{"formula": "cubic Cr2AgSe4", "sg": "Fd-3m, #227", "case": "spins up-up-down-down", "xc": "GGA-PBEsol", "largest local magnetic moment (spin contribution) [Bohr magnetons]": 2.684, "energy relative to the ferromagnetically initialized state [meV per Cr atom]": 112.6, "electronic density of states near the Fermi level (within about 0.4 eV) [states/eV per atom]": 0.548}
{"formula": "orthorhombic MoNiAg2Al6", "sg": "Amm2, #38", "case": "at 6 GPa", "xc": "r²SCAN", "unit cell dimension a [Å]": 4.408, "unit cell dimension b [Å]": 4.382, "unit-cell parameter c [Å]": 14.78, "ρ [g/cm³]": 6.194, "average nearest-neighbour interatomic distance [Å]": 2.562, "min. Ni–1NN distance [Å]": 2.435}
{"formula": "triclinic MnPd4Ag", "sg": "P-1, #2", "xc": "r²SCAN", "electronic density of states near the Fermi level (within about 0.4 eV) [states/eV per atom]": 0.665, "largest local magnetic moment (spin contribution) [Bohr magnetons]": 4.319}
{"formula": "tetragonal FePt6Ni", "sg": "P4/mmm, #123", "xc": "r²SCAN", "remark": "doubtful: it includes the strain energy of another functional's geometry", "ΔHf [eV per atom]": -0.17}